Computed values

With DFT-PBE, we obtain for an As-on-Ge substitution (AsGe) (next to 2 Ni, 3 Pd and 1 Pt) in PtPd2NiGe4 [Pm, monoclinic] (doped with 6.25% arsenic) a density of states within about 0.4 eV of the Fermi level of 0.344 states/eV per atom.

With DFT (r2SCAN), we obtain for the In4GaAs2Sb3(11-20) surface [R3m, rhombohedral] (8.9 Å slab) an electron affinity of 3.8 eV.

With vdW-DF-C09, we obtain for BaZrAl4Ge4 [P2/m, monoclinic] a computed band gap of 0.0 eV.

With DFT-PBE, we obtain for Al4AsP3O16 [I-4, tetragonal] (remark: doubtful: it includes the strain energy of another functional's geometry) an energy of formation of -2.5 eV per atom.

Calculations on neutral Al on the In site (AlIn) in MgInAlO4 [R3m, rhombohedral] (28-atom supercell, elemental reference states) with SevenNet-0 (machine-learned potential) yield a defect formation energy of -2.7 eV.

Calculations on β-GaAlO3 [C2/m] with DFT-PBE yield a mean electron mass of 0.31 electron masses.

Calculations on the rock salt CaSe(001) surface [Fm-3m, cubic] (5.9 Å slab) with DFT (r2SCAN) yield an ionization potential of 5.1 eV.

With DFT-PBEsol, we obtain for the Ta2Si(101) surface [I4/mcm, tetragonal] (5.8 Å slab) a density of states within about 0.2 eV of the Fermi level of 0.857 states/eV per atom.

Calculations on TlSbTe2 [R-3m, rhombohedral] with hybrid DFT (HSE06) yield a computed band gap of 0.4 eV.

With PBE+D3(BJ), we obtain for a nanosheet of Al2InGaTeSe3 [Cm, monoclinic] (1L) (remark: doubtful) an electron affinity of 3.9 eV.

With hybrid DFT (HSE06), we obtain for MgCdZnCuO4 [Pm, monoclinic] a largest spin moment on one atom of 0.758 μB.

Calculations on an As-on-S substitution (AsS) in Al2CS [R3m, rhombohedral] (doped with 14.3% arsenic) with DFT-PBEsol yield a computed widest gap near the Fermi level of 0.997 eV and a computed gap between filled and empty levels of 0.000 eV.